DFT results

Calculations on an O atom (bonded to 1 Ga and 3 Zn at 1.81 to 2.09 Å) in a-InGaZnO4 (cooling rate 3 K/ps) (defect-free, quenched sample 2) with LAK on r2SCAN geometries (remark: such values missed their lab check; a learned potential made the glass; the sign means little, as η is near 1) yield a ¹⁷O quadrupolar coupling constant C_Q of 3.00 MHz.